DFT results

compound & space group & theory & remark & computed band gap [eV] \\
\hline
rhombohedral W$_{2}$Cd$_{2}$K$_{2}$Te$_{4}$I$_{3}$Cl$_{3}$ & R3 & DFT-HSE06 & - & 1.3 \\
triclinic Ni$_{4}$Na$_{3}$K$_{3}$O$_{8}$ & P1 & r2SCAN+U & - & 0.9 \\
MgBeS2 & I-42d & HSEsol & - & 4.0 \\
monoclinic Zn$_{7}$(CN$_{2}$)$_{6}$(OH)F & Cm & DD-r2SCANH with spin-orbit coupling & - & 5.4 \\
monoclinic Sn$_{2}$BiPb$_{2}$PTe$_{4}$ & Cm & DFT-HSE06 & without spin-orbit coupling & 0.5 \\
In2Ti2O7 & Fd-3m & r2SCANh & - & 1.9 \\
tetragonal Pb$_{2}$FeTaO$_{6}$ (lead iron tantalate) & I4mm & DFT-HSE06 & - & 3.0 \\
triclinic KSb$_{2}$Se$_{4}$ & P-1 & DFT-HSE06 & - & 1.6 \\